diffusion of Hf along the Cu(111)–TaN(0001) coincidence boundary, with Ta-terminated WC-type TaN, 4:3 coincidence cell, rotation angle 30°, TaN strained by -0.6% and -0.6% by RPBE (remark: the same calculation in r2SCAN missed its lab check; an idealized interface) => energy of the substitutional Hf above the most stable state of Hf there 0.00 eV, energy of the pair of substitutional Hf and a vacancy on Cu sites above the most stable state of Hf there 0.08 eV, energy of the Hf interstitial or interstitialcy above the most stable state of Hf there 0.39 eV